Calculations on monoclinic Y2WO6 with strained cells' stresses (r²SCAN) yield a longitudinal modulus, as AMSET was given it of 271 GPa.

With strained cells' stresses (r²SCAN+rVV10), we obtain for ordered GaSe0.75S0.25 [P63mc, #186] a longitudinal modulus, as AMSET was given it of 60 GPa.

Calculations on Mg5Te4S [I-4] (temperature: 600, bands: hse06, carriers: electrons, doping: 19) with strained cells' stresses (r²SCAN+rVV10) yield a longitudinal modulus, as AMSET was given it of 61 GPa.

With strained cells' stresses (r²SCAN+rVV10), we obtain for chalcopyrite BeSnP2 (temperature: 600, bands: hse06, carriers: holes, doping: 19) a longitudinal modulus, as AMSET was given it of 154 GPa.

Calculations on corundum-type In2S3 (temperature: 300, bands: hse06, carriers: holes, doping: 19) with strained cells' stresses (r²SCAN) yield a longitudinal modulus, as AMSET was given it of 120 GPa.

With strained cells' stresses (r²SCAN+rVV10), we obtain for sulvanite Cu3NbSe4 [P-43m] a longitudinal modulus, as AMSET was given it of 77 GPa.

Calculations on Hg2BeTe3 [Cc] with strained cells' stresses (r²SCAN+rVV10) yield a longitudinal modulus, as AMSET was given it of 75 GPa.

With strained cells' stresses (r²SCAN+rVV10), we obtain for Ga4GeSb2Te [I-4, #82] (temperature: 600, bands: hse06, carriers: holes, doping: 19) a longitudinal modulus, as AMSET was given it of 101 GPa.